DFT results

Q: What does PET-MAD-S 1.6 (machine-learned potential) give for ordered Mg0.25Zn0.75Se0.75Te0.25 (R3m)?
A: The volume is 25.1 Å³ per atom.